{"formula": "romarchite (tin monoxide)", "xc": "SevenNet-0 (machine-learned potential)", "remark": "doubtful: it includes the strain energy of another functional's geometry", "enthalpy of formation [eV/atom]": -1.31, "lab value": "formation enthalpy -281 kJ/mol (298 K)"}
{"formula": "HfNiZn5", "sg": "No. 123", "xc": "PBE", "enthalpy of formation [eV/atom]": -0.19}